First-principles data

GaTaO4 in Pbcn, (010) surface, 11.6 Å film; r2SCAN meta-GGA; surface energy: 1.2 J/m²
CoMnS₃(010) slab in P2₁/m, #11, 9.8 Å film; PET-OMat-S (machine-learned potential); surface energy: 0.6 J/m²
LiSnS₂(112̄0) slab in R3̄m, #166, 9.4 Å film; optPBE-vdW (remark: doubtful: it includes the strain energy of another functional's geometry); surface energy: 0.3 J/m²
PtB in I4/mmm, (100) surface, 7.6 Å film; HISS+SOC (remark: doubtful: it includes the strain energy of another functional's geometry); surface energy: 2.3 J/m²
Y₃Ru₂Zn(101) slab in P4/mmm, #123, 12.9 Å film; GAM (remark: doubtful: it includes the strain energy of another functional's geometry); surface energy: 1.8 J/m²
SrZn₂GeSi(100) slab in I4mm, #107, 8.7 Å film; N12 (remark: doubtful: it includes the strain energy of another functional's geometry); surface energy: 0.8 J/m²
AgSnBi in R-3m, (11-20) surface, 9.0 Å film; r2SCAN meta-GGA; surface energy: 0.5 J/m²
Ag₈Sn₃(100) slab in C2/m, #12, 13.6 Å film; DFT-LDA (remark: doubtful: it includes the strain energy of another functional's geometry); surface energy: 1.0 J/m²